Within r2SCAN, cleavage through a sheet of Cu on Mo sites in the (100) plane of Mo in Im-3m (2.52 Cu per nm² or 1 per 4 primitive cells of the plane, neutral cell, cut between atomic planes 1.58 Å apart) (remark: not checked against measurements; r2SCAN probably overstates the clean faces' magnetism) is found to have a change in the rigid work of separation per Cu atom (from the pure crystal's) of -2.17 eV, a peak traction (in rigid separation) of 39.0 GPa and a relative change in the peak traction (from the pure crystal's) of -9.1 %.